- hexagonal TiU₃Sb₅ (space group No. 193): r²SCAN+rVV10 energy given off in reacting with ice 2.11 eV per molecule